HSE06 run on CdZn3Se4 [P-43m], F on Se's site finished: transition level ε(−1/+1) measured from the VBM = 1.96 eV, transition level ε(−1/+1) measured down from the CBM = 0.14 eV
r2SCAN run on rhombohedral Cr2Se3 finished: calculated VBM–CBM gap = 0.00 eV
r2SCAN run on Nb5Si3 [P6_3/mcm], gallium dissolved at low concentration (remark: it replaces Si) finished: ΔH_sol at saturation = 0.59 eV, solute relaxation volume = 2.6 Å³ per solute atom
r2SCAN run on BaAg2Sn2 [I4/mmm], neutral Ba vacancy, Ba-rich finished: ΔE_f without atomic relaxation = 4.01 eV, total magnetic moment change ΔM = 0.0 μ_B
r2SCAN run on InGaZnO4 [P2/m], Al on Ga's site next to a vacancy of Zn, an ordered alloy (remark: Al_Ga–v_Zn can rearrange into a lower defect) finished: pair binding energy for (Al_Ga-V_Zn)′′ formed from Al_Ga^{×} + V_Zn′′ (positive if bound) = 0.05 eV
r²SCAN with HSE06 band edges run on stannite CuZn2InS4, Cu_Zn, growth conditions giving the lowest defect formation energy finished: E_form (E_F at midgap) = 0.09 eV
PBE0 run on alpha-quartz SiO2, nearest-neighbor C_O–F_i pair (remark: C_O–F_i(+3) can rearrange into a lower defect; C_O–F_i(+3) may not be converged; C_O–F_i can rearrange into a lower defect; the host may rearrange around C_O–F_i(+3); F_i(+1) can rearrange into a lower defect; F_i can rearrange into a lower defect) finished: pair binding energy for (C_O-F_i)^{•••} formed from C_O^{••} + F_i^{•} (positive if bound) = 4.30 eV
r2SCAN run on Ba2LaAg5S6 (010) surface [C2/m], outermost layer Ba2LaAg5S6, subsurface Ba2LaAg5S6 finished: surface energy σ = 0.68 J/m2